{"compound": "baddeleyite-type HfO2", "system": "magnesium–copper defect pair (Mg(Hf)–Cu(i)), charge 0, spin 1/2, about C1 symmetry, nucleus: Mg with 6 O at 2.01 to 2.33 Å and 1 Cu at 2.46 Å, part of the defect, 2.46 Å from the atom with the most spin", "method": "PBEsol on HSE06 geometries", "remark": "the isotropic part lacks core polarization", "²⁵Mg isotropic hyperfine coupling constant [MHz]": 0.86, "anisotropic ²⁵Mg hyperfine coupling constant b (A∥ = a + 2b) [MHz]": -0.16}
{"compound": "h-BN", "space_group": "P63/mmc", "system": "Mg on B's site next to Mg on B's site, at the measured lattice, charge -1, spin 1/2, about C1 symmetry, nucleus: Mg with 4 N at 1.92 to 2.27 Å, part of the defect, 1.92 Å from the atom with the most spin", "method": "DD-PBE0 on HSE06 geometries", "remark": "this charge is never the stable one; the isotropic part lacks core polarization", "²⁵Mg isotropic hyperfine coupling constant [MHz]": 1.71, "anisotropic ²⁵Mg hyperfine coupling constant b (A∥ = a + 2b) [MHz]": -1.62}